DFT results

Within PBEsol, wurtzite ZnO [P63mc] is found to have an a of 3.237 Å and a cell parameter along the c axis of 5.227 Å. In experiments on it, a = 3.25, c = 5.21 Å (wurtzite, 300 K).

Within r2SCAN+D3(BJ), monoclinic Ga4Te2SeS [Cm] is found to have a formation enthalpy of -0.56 eV atom⁻¹.

Mg_Zn (next to 8 Al and 4 Zn) in monoclinic Zn3Al5 [P2/m] (1 of 12 replaced) was studied in r²SCAN, where its a equals 4.794 Å, its length of lattice vector b equals 2.816 Å, its cell parameter along the c axis equals 9.271 Å, its ⟨d_NN⟩ (dopant site, 12-fold coordination) equals 2.838 Å and its change in average atomic volume equals 1.317 %.

Neutral Sb_Ca (site 1 of 2) in rhombohedral Ca4In4SbAs3 [R3m] (24-atom cell, μ_i = μ_i(pure element)) was studied in PBE (remark: doubtful: it includes the strain energy of another functional's geometry), where its defect formation enthalpy ΔH_f equals 2.48 eV.

Within vdW-DF-cx, a sheet of 2H-MoTe2 [P63/mmc] (2 layers) is found to have a valence band maximum below the vacuum level of 4.82 eV. When MoTe2 (P63/mmc) is measured, the ionisation energy is 4.9 eV ((0001) face, photoemission).

Within SevenNet-l3i5+D3(BJ) (machine-learned potential), a 2D sheet of monoclinic In4TeSeS2 [Cm] (3 monolayers) is found to have a cleavage energy E_cl of 0.25 J/m².

Within LDA, a neutral Ta vacancy in Li2TaNbO6 [R3] (40-atom cell) is found to have a net spin magnetization integrated over the cell of 5 Bohr magnetons and a maximum local spin moment of 0.967 Bohr magnetons.

Within r2SCAN0, trigonal lithium aluminum disulfide [P3m1] is found to have a calculated largest spacing between adjacent energy levels near the Fermi level of 3.776 eV and a calculated HOMO-LUMO gap of 3.776 eV.

hexagonal CoCu [P63/mmc] was studied in PBEsol, where its magnetic moment per atom equals 0.77 μ_B/atom.

Within SevenNet-l3i5+D3(BJ) (machine-learned potential), tetragonal Ba2ZrPbO6 [I4/m] is found to have a bulk modulus B_0 of 135 GPa.

Neutral V_As in rhombohedral ordered AlP0.75As0.25 [R3m] (32-atom cell, μ_i = μ_i(pure element)) was studied in PBE, where its defect formation enthalpy ΔH_f equals 3.76 eV.

Within LDA, Sb_S in a sheet of Pt3SSe5 (1 of 4 replaced) is found to have a net spin magnetization integrated over the cell of 0.999 Bohr magnetons and a maximum local spin moment of 0.124 Bohr magnetons.